Calculations on Sn at the Mg position (SnMg) in MgYPd2 in P4/mmm (1 out of 8) with PET-OMAD-S (machine-learned potential) yield a ΔE_sub of 0.10 eV. Calculations on Ca2AuP in Cm with PBEsol (remark: doubtful: it relaxed to a cell whose proportions differ from the given one's by over 8%) yield a polycrystalline shear modulus in the Voigt-Reuss-Hill approximation of 18.95 GPa, a Hill-averaged Young's modulus of 49.44 GPa, an isotropic Poisson ratio (VRH) of 0.305, a polycrystalline longitudinal sound velocity of 3.698 km s⁻¹, a transverse sound velocity vt of the polycrystalline aggregate of 1.960 km s⁻¹ and a Debye temperature from elastic constants of 220.4 K. Calculations on CeLuGa2O6 in R32 with r2SCAN (remark: doubtful: it includes the strain energy of another functional's geometry) yield an E_form of -2.92 eV per atom. With HSE06, we obtain for a slab model of the (110) surface of Sn3AsTe2 (ca. 12 Å thick, in the ordered crystal's own setting, outermost Sn sites occupied by Ti) a spin polarization P close to the Fermi level of 13.25 % and a maximum atom-resolved spin moment of 1.436 Bohr magnetons. With r2SCAN, we obtain for TaNiSi in Pnma a volume of 13.2 Å^3/atom. Calculations on VB in Pnma with HSE06 yield a calculated electronic band gap of 0.00 eV. Experiment gives VB (Cmcm) a band gap of 0 eV (metallic, no gap). With r2SCAN, we obtain for BaPbMgF6 in Cmcm a volume of 14.1 Å^3/atom. Calculations on Ga2AlN2P in P3m1 with HISS yield a mean density of states in a window of roughly ±0.4 eV centred on EF of 0.026 states/eV per atom.